Simulation summary

| compound | system | functional | remark | minimum segregation energy over all sites, relative to a substitutional site in bulk RhAl (negative if bound) [eV] |
|---|---|---|---|---|
| Sn substituting for Rh at the Σ3 (112)[1-10] symmetric tilt grain boundary in CsCl-type RhAl | one solute atom per 0.87 nm² | PBEsol | not checked against measurements | -1.67 |